Calculated properties

1. monoclinic ScMg2Au8 [C2/m, monoclinic]: r2SCAN meta-GGA number of 3d electrons per scandium atom in filled states 1.9, band center ε_3d − EF of occupied Sc states -2.99 eV, number of 5d electrons per gold atom in filled states 9.7, band center ε_5d − EF of occupied Au states -4.85 eV
2. rhombohedral CaAg2MgCl6 [R3, rhombohedral]: r2SCAN meta-GGA CBM effective mass 0.41 m_e
3. κ-Ga2O3 [Pna21]: r2SCAN meta-GGA second-order elastic constant C11 339 GPa, second-order elastic constant C12 166 GPa, second-order elastic constant C13 138 GPa, second-order elastic constant C22 296 GPa, second-order elastic constant C23 137 GPa, second-order elastic constant C33 301 GPa
4. Ca2Zn2In [C2/m]: r2SCAN meta-GGA C_abs/V of a small sphere in water (400–700 nm) 25 μm²/μm³, C_abs/V of a small sphere in water (700–1350 nm) 5.4 μm²/μm³